First-principles data

Al<sub>4</sub>PAs<sub>3</sub> (Pmm2), neutral As<sub>P</sub> defect, 32-atom cell by DFT (r2SCAN) -> computed widest gap near the Fermi level 1.685 eV, computed gap between filled and empty levels 1.685 eV
Cu<sub>4</sub>SbAs (P4mm), neutral V<sub>Cu</sub> defect (next to 2 As, 8 Cu and 2 Sb), 24-atom cell, from the pure elements by DFT (PBEsol) (remark: doubtful) -> formation energy 0.2 eV